First-principles data

Within r2SCAN+U, monoclinic Ca₂GdMoO₆ (P2₁/c) is found to have a mean atoms-in-molecules (AIM) charge on Ca of 1.59 e, a mean atoms-in-molecules (AIM) charge on Gd of 2.12 e, a mean atoms-in-molecules (AIM) charge on Mo of 2.67 e and a mean atoms-in-molecules (AIM) charge on O of -1.33 e.
The 99Ru nuclear gamma resonance (NGR) spectrum of orthorhombic Nb₅MnRu₆ (Immm) was studied in r²SCAN, where its site-averaged isomer shift δIS (rel. to Ru metal) equals -0.02 mm/s.